DFT results

- MgBi4O8 [P-1], +2% biaxial strain in the (001) plane: HSE lowest optical phonon at the zone centre (negative if imaginary) 30.87 cm⁻¹